Simulation summary

formula & functional & ΔE (vs. Ia$\bar{3}$ phase) [meV per atom] \\
\hline
corundum-type indium sesquioxide & MACE-MPA-0 (machine-learned potential) & 23.16 \\